bare W(110), surface W atom (bonded to 10 W, and to Si and Cl of the adsorbate; 0.1 Å above the adsorbate-free surface's top heavy atom; one of 2 alike) beside reacted SiCl4 (split into ClSi (on W) and 3 × Cl (on W)), coverage 0.88 per nm² by r²SCAN ΔSCF on r²SCAN+rVV10 geometries (remark: its lab check passed, but had no case like this; other products may be lower) => E_B(W 4f7/2) (E_F = 0, calibrated to one experimental line) 31.24 eV, binding energy offset of the tungsten 4f7/2 photoemission peak from the substrate's own peak -0.15 eV, initial-state term of ΔE_B(W 4f7/2) relative to the substrate line -0.05 eV, relaxation contribution to the W 4f7/2 chemical shift with respect to the substrate peak -0.10 eV